First-principles data

Within LAK on r2SCAN geometries, InSb (F-43m) with C on 3.12% of the Sb sites (4.5×10²⁰ cm⁻³) (periodic array of neutral dopants, at the undoped r2SCAN+rVV10 lattice, no spin-orbit coupling) (remark: not checked against measurements) is found to have a calculated band gap of the undoped host of 0.349 eV. GaN (P63mc) with Zr on 6.25% of the Ga sites (2.7×10²¹ cm⁻³) (periodic array of neutral dopants, at the undoped r2SCAN lattice, no spin-orbit coupling) was studied in HSE06 on r2SCAN geometries (remark: not checked against measurements), where its calculated band gap of the undoped host equals 3.199 eV.